Relaxed structures from a DFT study of Ge on Ga's site at the perfect basal screw dislocation in GaN (P63mc)

They can include metastable forms and reference structures, such as a clean host or a free molecule. Learned potentials proposed many of the starting structures, and made any amorphous part.

The defect in the perfect supercell (Ga287GeN288), relaxed in r2SCAN:
576
Lattice="16.5425 -15.5511 0 16.5425 15.5511 0 0 0 12.7345" pbc="T T T"
N 18.38 -13.67 0
Ga 14.697 -12.957 0
N 14.706 -11.011 0
N 20.212 -11.023 0
Ga 12.864 -10.37 0
Ga 18.381 -10.365 0
N 12.869 -8.419 0
N 18.381 -8.421 0
N 23.893 -8.419 0
Ga 9.192 -7.781 0
Ga 14.706 -7.779 0
Ga 20.219 -7.776 0
N 9.192 -5.827 0
N 14.706 -5.828 0
N 20.218 -5.827 0
N 25.731 -5.827 0
Ga 7.356 -5.191 0
Ga 12.868 -5.188 0
Ga 18.381 -5.185 0
Ga 23.893 -5.188 0
N 7.353 -3.236 0
N 12.867 -3.235 0
N 18.381 -3.234 0
N 23.894 -3.235 0
N 29.409 -3.236 0
Ga 3.673 -2.623 0
Ga 9.194 -2.598 0
Ga 14.705 -2.595 0
Ga 20.219 -2.595 0
Ga 25.731 -2.597 0
N 3.613 -0.626 0
N 9.187 -0.644 0
N 14.704 -0.642 0
N 20.219 -0.642 0
N 25.735 -0.644 0
N 31.248 -0.645 0
Ge 1.838 -0.007 0
Ga 7.355 -0.003 0
Ga 12.867 -0.004 0
Ga 18.381 -0.003 0
Ga 23.895 -0.004 0
Ga 29.4 -0.005 0
N 7.35 1.948 0
N 12.865 1.949 0
N 23.896 1.949 0
N 29.41 1.947 0
N 18.381 1.95 0
Ga 3.697 2.588 0
Ga 9.193 2.588 0
Ga 14.704 2.587 0
Ga 20.219 2.588 0
Ga 25.732 2.587 0
N 9.188 4.54 0
N 14.704 4.542 0
N 20.219 4.543 0
N 25.735 4.54 0
Ga 7.353 5.181 0
Ga 12.866 5.179 0
Ga 18.381 5.179 0
Ga 23.896 5.179 0
N 12.865 7.133 0
N 18.381 7.135 0
N 23.896 7.133 0
Ga 9.189 7.771 0
Ga 14.703 7.769 0
Ga 20.221 7.767 0
N 14.704 9.727 0
N 20.22 9.726 0
Ga 18.381 10.345 0
Ga 12.862 10.36 0
N 18.381 12.31 0
Ga 14.698 12.949 0
N 0.95 -0.626 1.538
N 15.625 -13.605 1.59
Ga 17.451 -12.963 1.61
N 11.949 -11.012 1.592
N 17.465 -11.023 1.586
Ga 15.623 -10.37 1.591
Ga 21.138 -10.37 1.593
N 10.111 -8.419 1.592
N 15.626 -8.421 1.591
N 21.136 -8.422 1.59
Ga 11.949 -7.779 1.592
Ga 17.462 -7.776 1.592
Ga 22.975 -7.779 1.592
N 6.434 -5.825 1.592
N 11.949 -5.827 1.592
N 17.462 -5.827 1.592
N 22.974 -5.827 1.592
Ga 10.112 -5.189 1.592
Ga 15.624 -5.186 1.592
Ga 21.137 -5.186 1.592
Ga 26.649 -5.189 1.592
N 4.593 -3.229 1.589
N 10.11 -3.236 1.591
N 15.624 -3.234 1.592
N 21.137 -3.234 1.592
N 26.652 -3.236 1.592
Ga 6.438 -2.601 1.591
Ga 11.949 -2.597 1.592
Ga 17.462 -2.595 1.592
Ga 22.975 -2.596 1.592
Ga 28.487 -2.599 1.592
N 6.42 -0.645 1.585
N 11.946 -0.643 1.591
N 17.462 -0.642 1.592
N 22.977 -0.643 1.592
N 28.492 -0.645 1.592
Ga 4.6 0.003 1.611
Ga 10.11 -0.005 1.591
Ga 15.624 -0.004 1.592
Ga 21.138 -0.004 1.592
Ga 26.65 -0.005 1.592
Ga 32.147 0.003 1.586
N 4.592 1.946 1.592
N 10.108 1.948 1.591
N 15.623 1.95 1.592
N 21.138 1.95 1.592
N 26.653 1.948 1.592
Ga 6.44 2.59 1.593
Ga 11.948 2.587 1.592
Ga 17.462 2.588 1.592
Ga 22.976 2.587 1.592
Ga 28.488 2.588 1.592
N 6.43 4.539 1.591
N 11.946 4.54 1.592
N 17.461 4.543 1.592
N 22.977 4.541 1.592
Ga 10.109 5.179 1.592
Ga 15.623 5.178 1.592
Ga 21.139 5.178 1.592
Ga 26.652 5.179 1.592
N 10.108 7.132 1.592
N 15.623 7.134 1.592
N 21.139 7.134 1.592
Ga 11.946 7.769 1.592
Ga 17.461 7.767 1.593
Ga 22.978 7.769 1.592
N 11.946 9.724 1.592
N 17.461 9.726 1.593
Ga 15.621 10.358 1.592
Ga 21.141 10.358 1.593
N 15.627 12.322 1.591
Ga 17.463 12.927 1.589
N 18.382 -13.605 3.183
Ga 14.7 -12.96 3.188
N 14.707 -11.012 3.183
N 20.218 -11.011 3.184
Ga 12.866 -10.37 3.184
Ga 18.382 -10.37 3.184
N 12.869 -8.419 3.183
N 18.38 -8.422 3.182
N 23.893 -8.419 3.183
Ga 9.192 -7.781 3.184
Ga 14.705 -7.779 3.184
Ga 20.218 -7.779 3.183
N 9.192 -5.827 3.184
N 14.706 -5.827 3.183
N 20.218 -5.828 3.183
N 25.732 -5.827 3.184
Ga 7.355 -5.191 3.184
Ga 12.868 -5.188 3.184
Ga 18.381 -5.186 3.184
Ga 23.893 -5.188 3.184
N 7.351 -3.235 3.182
N 12.867 -3.235 3.183
N 18.381 -3.234 3.183
N 23.894 -3.235 3.183
N 29.41 -3.235 3.183
Ga 3.679 -2.602 3.187
Ga 9.193 -2.598 3.183
Ga 14.705 -2.595 3.184
Ga 20.219 -2.595 3.184
Ga 25.731 -2.597 3.184
N 3.675 -0.646 3.184
N 9.186 -0.645 3.181
N 14.704 -0.643 3.184
N 20.219 -0.642 3.184
N 25.735 -0.644 3.184
N 31.261 -0.645 3.177
Ga 1.853 0.003 3.198
Ga 7.352 -0.006 3.183
Ga 12.867 -0.004 3.183
Ga 18.381 -0.003 3.184
Ga 23.895 -0.005 3.184
Ga 29.409 -0.006 3.183
N 7.35 1.946 3.183
N 12.866 1.949 3.183
N 23.896 1.949 3.183
N 29.412 1.946 3.183
N 18.381 1.95 3.184
Ga 3.68 2.594 3.189
Ga 9.191 2.587 3.184
Ga 14.704 2.587 3.184
Ga 20.219 2.588 3.184
Ga 25.733 2.587 3.184
N 9.188 4.539 3.183
N 14.704 4.541 3.184
N 20.219 4.542 3.184
N 25.735 4.54 3.184
Ga 7.352 5.18 3.184
Ga 12.865 5.178 3.184
Ga 18.381 5.178 3.184
Ga 23.896 5.178 3.184
N 12.865 7.133 3.184
N 18.381 7.134 3.184
N 23.896 7.133 3.183
Ga 9.189 7.771 3.184
Ga 14.703 7.769 3.184
Ga 20.22 7.769 3.184
N 14.704 9.726 3.183
N 20.219 9.727 3.183
Ga 12.864 10.36 3.184
Ga 18.381 10.358 3.185
N 18.38 12.322 3.18
Ga 14.702 12.949 3.186
N 15.625 -13.603 4.775
Ga 17.459 -12.96 4.78
N 11.95 -11.012 4.775
N 17.463 -11.012 4.774
Ga 15.623 -10.369 4.776
Ga 21.139 -10.369 4.777
N 10.111 -8.419 4.775
N 15.625 -8.419 4.775
N 21.136 -8.419 4.775
Ga 11.949 -7.78 4.775
Ga 17.462 -7.778 4.775
Ga 22.975 -7.779 4.775
N 6.435 -5.827 4.775
N 11.949 -5.827 4.775
N 17.462 -5.827 4.775
N 22.975 -5.827 4.776
Ga 10.111 -5.189 4.775
Ga 15.624 -5.187 4.775
Ga 21.137 -5.187 4.775
Ga 26.65 -5.189 4.775
N 4.595 -3.236 4.775
N 10.109 -3.236 4.775
N 15.624 -3.235 4.775
N 21.138 -3.235 4.775
N 26.652 -3.236 4.775
Ga 6.436 -2.6 4.776
Ga 11.949 -2.597 4.775
Ga 17.462 -2.595 4.775
Ga 22.975 -2.596 4.775
Ga 28.488 -2.599 4.776
N 0.919 -0.645 4.765
N 6.432 -0.645 4.775
N 11.946 -0.643 4.775
N 17.462 -0.642 4.775
N 22.977 -0.643 4.776
N 28.496 -0.645 4.774
Ga 4.6 -0.005 4.781
Ga 10.109 -0.006 4.775
Ga 15.623 -0.004 4.776
Ga 21.138 -0.004 4.776
Ga 26.653 -0.005 4.775
Ga 32.164 -0.002 4.777
N 4.594 1.946 4.775
N 10.107 1.947 4.775
N 15.623 1.95 4.775
N 21.139 1.95 4.775
N 26.654 1.948 4.775
Ga 6.435 2.588 4.776
Ga 11.947 2.587 4.775
Ga 17.462 2.588 4.775
Ga 22.976 2.587 4.775
Ga 28.489 2.587 4.776
N 6.432 4.539 4.775
N 11.946 4.54 4.775
N 17.461 4.542 4.775
N 22.977 4.541 4.776
Ga 10.109 5.179 4.775
Ga 15.623 5.178 4.775
Ga 21.139 5.178 4.776
Ga 26.653 5.179 4.775
N 10.107 7.132 4.775
N 15.623 7.133 4.775
N 21.139 7.133 4.775
Ga 11.946 7.769 4.775
Ga 17.461 7.769 4.776
Ga 22.978 7.769 4.776
N 11.946 9.724 4.775
N 17.462 9.726 4.775
Ga 15.622 10.359 4.776
Ga 21.14 10.359 4.777
N 15.623 12.315 4.775
Ga 17.458 12.949 4.777
N 18.381 -13.606 6.367
Ga 14.702 -12.962 6.367
N 14.706 -11.011 6.367
N 20.218 -11.012 6.367
Ga 12.866 -10.371 6.367
Ga 18.382 -10.369 6.367
N 12.868 -8.419 6.367
N 18.38 -8.419 6.367
N 23.893 -8.419 6.367
Ga 9.192 -7.781 6.367
Ga 14.705 -7.778 6.367
Ga 20.219 -7.777 6.367
N 9.192 -5.828 6.367
N 14.706 -5.827 6.367
N 20.218 -5.826 6.367
N 25.732 -5.827 6.367
Ga 7.355 -5.191 6.367
Ga 12.868 -5.188 6.367
Ga 18.381 -5.187 6.367
Ga 23.894 -5.188 6.367
N 7.352 -3.236 6.367
N 12.866 -3.235 6.367
N 18.381 -3.234 6.367
N 23.895 -3.235 6.367
N 29.409 -3.236 6.367
Ga 3.677 -2.601 6.367
Ga 9.193 -2.598 6.367
Ga 14.705 -2.596 6.367
Ga 20.219 -2.595 6.367
Ga 25.732 -2.597 6.367
N 3.674 -0.646 6.367
N 9.189 -0.645 6.367
N 14.704 -0.643 6.367
N 20.219 -0.642 6.367
N 25.736 -0.644 6.367
N 31.251 -0.645 6.367
Ga 1.839 -0.006 6.367
Ga 7.355 -0.006 6.367
Ga 12.866 -0.005 6.367
Ga 18.381 -0.004 6.367
Ga 23.896 -0.005 6.367
Ga 29.409 -0.005 6.367
N 7.351 1.947 6.367
N 12.865 1.948 6.367
N 18.381 1.95 6.367
N 23.897 1.949 6.367
N 29.411 1.947 6.367
Ga 3.677 2.589 6.367
Ga 9.191 2.587 6.367
Ga 14.704 2.587 6.367
Ga 20.219 2.588 6.367
Ga 25.733 2.586 6.367
N 9.189 4.539 6.367
N 14.703 4.541 6.367
N 20.219 4.542 6.367
N 25.735 4.54 6.367
Ga 7.353 5.18 6.367
Ga 12.865 5.178 6.367
Ga 18.381 5.178 6.367
Ga 23.896 5.178 6.367
N 12.865 7.132 6.367
N 18.381 7.134 6.367
N 23.897 7.132 6.367
Ga 9.189 7.771 6.367
Ga 14.703 7.768 6.367
Ga 20.22 7.768 6.367
N 14.704 9.723 6.367
N 20.219 9.725 6.367
Ga 12.864 10.36 6.367
Ga 18.381 10.359 6.367
N 18.38 12.317 6.367
Ga 14.701 12.951 6.367
N 15.625 -13.603 7.959
Ga 17.459 -12.96 7.954
N 11.95 -11.012 7.959
N 17.463 -11.012 7.96
Ga 15.623 -10.369 7.958
Ga 21.139 -10.369 7.957
N 10.111 -8.419 7.959
N 15.625 -8.419 7.959
N 21.136 -8.419 7.959
Ga 11.949 -7.78 7.959
Ga 17.462 -7.778 7.959
Ga 22.975 -7.779 7.959
N 6.435 -5.827 7.959
N 11.949 -5.827 7.959
N 17.462 -5.827 7.959
N 22.975 -5.827 7.959
Ga 10.111 -5.189 7.959
Ga 15.624 -5.187 7.959
Ga 21.137 -5.187 7.959
Ga 26.65 -5.189 7.959
N 4.595 -3.236 7.959
N 10.109 -3.236 7.959
N 15.624 -3.235 7.959
N 21.138 -3.235 7.959
N 26.652 -3.236 7.959
Ga 6.436 -2.6 7.958
Ga 11.949 -2.597 7.959
Ga 17.462 -2.595 7.959
Ga 22.975 -2.596 7.959
Ga 28.488 -2.599 7.959
N 0.919 -0.645 7.969
N 6.432 -0.645 7.96
N 11.946 -0.643 7.96
N 17.462 -0.642 7.959
N 22.977 -0.643 7.959
N 28.496 -0.645 7.96
Ga 4.6 -0.005 7.953
Ga 10.109 -0.006 7.96
Ga 15.623 -0.004 7.959
Ga 21.138 -0.004 7.959
Ga 26.653 -0.005 7.96
Ga 32.164 -0.002 7.957
N 4.594 1.946 7.959
N 10.107 1.947 7.959
N 15.623 1.95 7.959
N 21.139 1.95 7.959
N 26.654 1.947 7.959
Ga 6.435 2.588 7.958
Ga 11.947 2.587 7.959
Ga 17.462 2.588 7.959
Ga 22.976 2.587 7.959
Ga 28.489 2.587 7.958
N 6.432 4.539 7.959
N 11.946 4.54 7.959
N 17.461 4.542 7.959
N 22.977 4.541 7.959
Ga 10.109 5.179 7.959
Ga 15.623 5.178 7.959
Ga 21.139 5.178 7.959
Ga 26.653 5.179 7.959
N 10.107 7.132 7.959
N 15.623 7.133 7.959
N 21.139 7.134 7.959
Ga 11.946 7.769 7.959
Ga 17.461 7.769 7.959
Ga 22.978 7.769 7.959
N 11.946 9.724 7.959
N 17.462 9.726 7.959
Ga 15.622 10.359 7.958
Ga 21.141 10.358 7.958
N 15.623 12.315 7.959
Ga 17.458 12.949 7.957
Ga 14.7 -12.96 9.546
Ga 3.679 -2.602 9.547
Ga 1.853 0.003 9.536
Ga 3.68 2.594 9.545
Ga 18.381 10.358 9.549
Ga 14.702 12.949 9.548
N 18.382 -13.605 9.551
N 14.707 -11.012 9.552
N 20.218 -11.011 9.551
Ga 12.866 -10.37 9.551
Ga 18.382 -10.37 9.55
N 12.868 -8.419 9.551
N 18.38 -8.421 9.552
N 23.893 -8.419 9.551
Ga 9.192 -7.781 9.551
Ga 14.705 -7.779 9.551
Ga 20.218 -7.779 9.551
N 9.192 -5.827 9.551
N 14.706 -5.827 9.551
N 20.218 -5.828 9.551
N 25.732 -5.827 9.551
Ga 7.355 -5.191 9.55
Ga 12.868 -5.188 9.551
Ga 18.381 -5.186 9.551
Ga 23.893 -5.188 9.551
N 7.351 -3.235 9.552
N 12.867 -3.235 9.551
N 18.381 -3.234 9.551
N 23.894 -3.235 9.551
N 29.41 -3.235 9.551
Ga 9.193 -2.598 9.551
Ga 14.705 -2.595 9.551
Ga 20.219 -2.595 9.551
Ga 25.731 -2.597 9.55
N 3.675 -0.646 9.55
N 9.186 -0.645 9.553
N 14.704 -0.643 9.551
N 20.219 -0.642 9.551
N 25.735 -0.644 9.55
N 31.261 -0.645 9.557
Ga 7.352 -0.006 9.551
Ga 12.867 -0.004 9.551
Ga 18.381 -0.003 9.551
Ga 23.895 -0.005 9.55
Ga 29.409 -0.006 9.552
N 7.35 1.946 9.551
N 12.866 1.949 9.551
N 23.896 1.949 9.551
N 29.412 1.946 9.552
N 18.381 1.95 9.551
Ga 9.191 2.587 9.551
Ga 14.704 2.587 9.551
Ga 20.219 2.588 9.551
Ga 25.733 2.587 9.55
N 9.188 4.539 9.551
N 14.704 4.541 9.551
N 20.219 4.542 9.551
N 25.735 4.54 9.551
Ga 7.352 5.18 9.55
Ga 12.865 5.178 9.551
Ga 18.381 5.178 9.55
Ga 23.896 5.178 9.551
N 12.865 7.133 9.551
N 18.381 7.134 9.55
N 23.896 7.133 9.551
Ga 9.189 7.771 9.551
Ga 14.703 7.769 9.55
Ga 20.22 7.769 9.55
N 14.704 9.726 9.551
N 20.219 9.727 9.551
Ga 12.864 10.36 9.551
N 18.38 12.322 9.554
N 15.624 -13.605 11.144
Ga 17.451 -12.963 11.124
N 11.949 -11.012 11.143
N 17.466 -11.023 11.148
Ga 15.623 -10.37 11.143
Ga 21.138 -10.37 11.142
N 10.111 -8.419 11.143
N 15.626 -8.422 11.143
N 21.136 -8.422 11.144
Ga 11.949 -7.779 11.142
Ga 17.462 -7.776 11.142
Ga 22.975 -7.779 11.143
N 6.434 -5.825 11.143
N 11.949 -5.827 11.143
N 17.462 -5.826 11.143
N 22.974 -5.827 11.143
Ga 10.112 -5.189 11.143
Ga 15.624 -5.186 11.143
Ga 21.137 -5.186 11.142
Ga 26.649 -5.189 11.143
N 4.593 -3.229 11.145
N 10.11 -3.236 11.143
N 15.624 -3.234 11.143
N 21.137 -3.234 11.143
N 26.652 -3.236 11.143
Ga 6.438 -2.601 11.143
Ga 11.949 -2.597 11.143
Ga 17.462 -2.595 11.142
Ga 22.975 -2.596 11.143
Ga 28.487 -2.599 11.142
N 6.42 -0.645 11.15
N 11.946 -0.643 11.143
N 17.462 -0.642 11.143
N 22.977 -0.643 11.143
N 28.492 -0.645 11.142
Ga 4.6 0.003 11.123
Ga 10.11 -0.005 11.143
Ga 15.624 -0.004 11.143
Ga 21.138 -0.004 11.143
Ga 26.65 -0.005 11.142
Ga 32.147 0.003 11.149
N 4.592 1.946 11.142
N 10.108 1.948 11.143
N 15.623 1.95 11.143
N 21.138 1.95 11.143
N 26.653 1.948 11.143
Ga 6.44 2.59 11.141
Ga 11.948 2.587 11.143
Ga 17.462 2.588 11.143
Ga 22.976 2.587 11.142
Ga 28.488 2.588 11.142
N 6.43 4.539 11.143
N 11.946 4.54 11.143
N 17.461 4.543 11.143
N 22.977 4.541 11.143
Ga 10.109 5.179 11.142
Ga 15.623 5.178 11.143
Ga 21.139 5.178 11.142
Ga 26.652 5.179 11.142
N 10.108 7.132 11.143
N 15.623 7.134 11.143
N 21.139 7.134 11.142
Ga 11.946 7.769 11.142
Ga 17.461 7.767 11.141
Ga 22.978 7.769 11.142
N 11.946 9.724 11.143
N 17.461 9.726 11.142
Ga 15.621 10.358 11.142
Ga 21.14 10.358 11.142
N 15.627 12.322 11.143
Ga 17.463 12.927 11.146
N 0.95 -0.626 11.196
